Boltzmann equation in r2SCAN predicts that LuBiO3 (space group R3c) has a wave-like tunneling fraction of the lattice thermal conductivity at room temperature from the Boltzmann transport equation with r2SCAN of 10.66 %, a ratio of the largest to the smallest principal lattice thermal conductivity at room temperature calculated with r2SCAN of 1.01, a κ_lat along the lowest-conductivity axis (T = 300 K, r²SCAN) of 3.46 W/m-K, a mean relative phonon linewidth at room temperature (r2SCAN) of 4.1 % and a Tr(κ_L)/3 at room temperature from DFT (r2SCAN) and the Boltzmann transport equation of 3.47 W/m-K.

r2SCAN+rVV10 gives Sb2TeSe2 (space group R-3m) a magnetic moment per atom of 0.00 Bohr magnetons per atom.

DFT-r2SCAN gives Mg2C3 (space group C2/m) a calculated density of 2.59 g/cm3, an E_compound − E_competing phases of 112 meV per atom and a cohesive energy per atom of 5.14 eV per atom. As measured, Mg2C3 (C2/m) has a density of 2.58 g/cm³ (β, monoclinic).

HSEsol predicts that antifluorite Rb2S has a calculated bandgap of 2.93 eV.

DFT-r2SCAN predicts that the (001) face of Zr2Pd3Cd (space group P4/mmm) has a surface energy of 1.14 J m-2.

r2SCAN+rVV10 gives Ge2SbTe4 (space group C2/m) a shear elastic modulus of 17 GPa and an E of 45 GPa.

DFT-r2SCAN predicts that Zr6FeSn2 (space group P-62m) has an atomic volume of 21.6 Å³ per atom.

r2SCAN+rVV10 predicts that KLi2BO3 (space group Pnma) has a magnetic moment per atom of 0.00 Bohr magnetons per atom.

DFT-r2SCAN gives the (20-21) face of CaPd6Sb4 (space group P-6m2) a surface energy of 0.74 J m-2.

DFT-r2SCAN gives La4Te3S (space group R-3m) a ratio of the second-largest to the largest principal plasma energy of 1, a total solar absorptance of a smooth, flat surface of 51 %, a visible light transmittance of a film 10 nm thick of 71 %, a plasmonic quality factor −ε_1/ε_2 at 633 nm of 0.00, a R(633 nm) of 23 % and a 633 nm reflectivity contrast between light polarizations of 2 points.

DFT-HSE06 predicts that LaSb3S6 (space group P2_1/m) has a calculated bandgap of 1.56 eV.

DFT-HSE06 gives In2CS (space group I-42d) a calculated minimum direct energy gap of 1.45 eV and a calculated band gap including spin-orbit coupling of 1.44 eV.